Calculated properties

| crystal | system | functional | remark | exit angle of the scattered Ar from the surface normal [deg] | scattering angle of reflected Ar relative to the incident direction [deg] |
|---|---|---|---|---|---|
| amorphous HfO₂ with an OH surface density of 6.7 per nm² | one impact of a neutral 25 eV Ar atom, normal incidence, impact line 1.81 Å from a H atom 0.8 Å below the top and 1.95 Å from an O atom 1.2 Å below the top, slab at 0 K | r2SCAN molecular dynamics | not checked against measurements; one trajectory, not a mean; a learned potential made the glass | 31 | 149 |